Simulation summary

AlGaN2 (100) on Cu (110); r²SCAN+rVV10 (remark: an idealized interface; this method failed its lab check); frozen-ion inverse interfacial capacitance: -2.1 m²/F; EOT adder in the frozen-ion approximation: -0.7 angstrom
tetragonal YSi2 (103) on SiSe2 (100); r²SCAN+rVV10; minimum interfacial distance: 3.06 angstrom; interface dipole potential step ΔV: 0.31 eV
TaPt3 on AlGaN2(0001); r2SCAN; energy per unit interface area: 1.88 J/m²
amorphous ZrO2 gate dielectric on GaN (0001); r²SCAN with dielectric-dependent hybrid r²SCAN band edges (remark: a learned potential made the glass; this method failed its lab check); hole tunneling barrier: 1.08 eV; internal photoemission barrier: 4.79 eV; vs lab value: the interface of GaN with ZrO2: valence band offset 1 eV (GaN's edge is the higher, film, ZrO2 by atomic layer deposition, XPS)